CaGa4 (I4/mmm, No. 139); GGA-PBEsol; V/N: 19.6 A^3/atom
Cs2F6NaZn (Fm-3m, No. 225), at 4 GPa; SevenNet-l3i5 (machine-learned potential); V/N: 15.9 A^3/atom